Calculations on a Sc3Se(1 0 0) slab (space group I-4) (11.0 Å film) with r2SCAN meta-GGA yield a surface energy of 1.12 J m-2. Calculations on a PdPt4Ti5(1 1 0) slab (space group P4/mmm) (5.9 Å film) with PET-OMat-S (machine-learned potential) yield a surface energy of 1.92 J m-2. With HSE06 hybrid DFT, we obtain for a Nb2Ti5(0 0 1) slab (space group C2/c) (10.7 Å film) (remark: doubtful: it includes the strain energy of another functional's geometry) a surface energy of 2.27 J m-2. With HSE06 hybrid DFT, we obtain for an Al4Ir3Rh(1 0 0) slab (space group I4/mmm) (4.2 Å film) (remark: doubtful: it includes the strain energy of another functional's geometry) a surface energy of 2.43 J m-2. Calculations on the (100) surface of FeAlO4 (space group I41md) (9.3 Å film) with PET-OMat-S (machine-learned potential) (remark: not the ground state) yield a surface energy of 0.48 J m-2. With GGA-PBEsol, we obtain for an AlCu3Nb2(10-10) slab (space group P63/mmc) (8.5 Å film) a surface energy of 2.17 J m-2. Calculations on an Al3HfNiRh2Zr2(0 1 0) slab (space group Amm2) (12.1 Å film) with r2SCAN meta-GGA yield a surface energy of 2.16 J m-2. Calculations on a FeTi4(1 0 0) slab (space group I4/m) (3.5 Å film) with r2SCAN+rVV10 yield a surface energy of 2.51 J m-2. With r2SCAN+D3(BJ)-ATM, we obtain for the (111) surface of Pd2P (space group Fm-3m) (16.3 Å film) a surface energy of 1.03 J m-2. With HSE06 hybrid DFT, we obtain for a corundum-type In2O3(11-20) slab (space group R-3c) (11.0 Å film) a surface energy of 1.38 J m-2. Calculations on a FeIrPt6(1 0 0) slab (space group I4/mmm) (7.7 Å film) with HSE06 hybrid DFT (remark: doubtful: it includes the strain energy of another functional's geometry) yield a surface energy of 2.32 J m-2. Calculations on an Al5MoRu6(0 0 1) slab (space group Immm) (19.0 Å film) with r2SCAN+D3(BJ) yield a surface energy of 2.85 J m-2. Calculations on a MgRh2Zn2(1 0 0) slab (space group P4/mbm) (6.9 Å film) with r2SCAN+SOC yield a surface energy of 1.69 J m-2. Calculations on the (11-20) surface of ScCrAs2 (space group R-3m) (5.6 Å film) with mBEEF (remark: doubtful: it includes the strain energy of another functional's geometry) yield a surface energy of 1.31 J m-2. Calculations on a Ba7CaSr4(10-10) slab (space group P-3m1) (11.7 Å film) with DFT-LDA (remark: doubtful: it includes the strain energy of another functional's geometry) yield a surface energy of 0.65 J m-2. With GGA-PBEsol, we obtain for the (11-20) surface of BaNiGa2 (space group R-3m) (4.1 Å film) a surface energy of 0.95 J m-2. With r2SCAN meta-GGA, we obtain for an Ag2KPSe4(1 0 0) slab (space group I-42m) (10.3 Å film) a surface energy of 0.18 J m-2. Calculations on the (11-20) surface of Co3NiCu3 (space group R3m) (3.7 Å film) with GGA-PBEsol yield a surface energy of 2.44 J m-2. Calculations on a PoSe3(0 0 1) slab (space group Im-3m) (11.7 Å film) with HSE06 hybrid DFT (remark: doubtful: it includes the strain energy of another functional's geometry) yield a surface energy of 0.05 J m-2. Calculations on a CoPt3(1 1 0) slab (space group P4/mmm) (7.7 Å film) with MEAM (force field) yield a surface energy of 2.28 J m-2. Calculations on the (100) surface of Pd2AuIn2 (space group P4/mbm) (7.4 Å film) with WC (remark: doubtful: it includes the strain energy of another functional's geometry) yield a surface energy of 1.44 J m-2. Calculations on a Ba2PtSi(0 1 0) slab (space group Amm2) (10.1 Å film) with SG4 (remark: doubtful: it includes the strain energy of another functional's geometry) yield a surface energy of 0.65 J m-2. With GGA-PBEsol, we obtain for an AuZr8(0 0 1) slab (space group I4/mmm) (8.4 Å film) a surface energy of 1.62 J m-2. Calculations on an AuMoZr2(1 1 0) slab (space group P4/mmm) (9.6 Å film) with GGA-PBEsol yield a surface energy of 1.92 J m-2. Calculations on a FeMn5(1 0 0) slab (space group Cmmm) (10.5 Å film) with MACE-MPA-0 (machine-learned potential) yield a surface energy of 2.64 J m-2. Calculations on an AlRu3Ta2(1 0 1) slab (space group P4/mmm) (8.8 Å film) with PET-MAD-S 1.6 (machine-learned potential) yield a surface energy of 3.06 J m-2. Calculations on an As3Bi(0001) slab (space group R-3m) (11.0 Å film) with GGA-PBEsol yield a surface energy of 0.24 J m-2. Calculations on a CaS3Sn2(1 1 0) slab (space group I4/mmm) (11.4 Å film) with r2SCAN meta-GGA (remark: doubtful: the reference from which the result counts may be unsound) yield a surface energy of 0.09 J m-2. Calculations on an OSc6Zr2(1 0 0) slab (space group C2/m) (5.8 Å film) with SevenNet-0 (machine-learned potential) yield a surface energy of 1.18 J m-2. Calculations on the (10-11) surface of YFe6Si6 (space group P6/mmm) (7.4 Å film) with PET-OMat-S (machine-learned potential) yield a surface energy of 1.88 J m-2. Calculations on a MgS3Te2Zn4(11-20) slab (space group R3m) (8.0 Å film) with HSE06 hybrid DFT yield a surface energy of 0.18 J m-2. With GGA-PBEsol, we obtain for an AuBi2Pt(11-20) slab (space group R-3m) (4.0 Å film) a surface energy of 0.72 J m-2.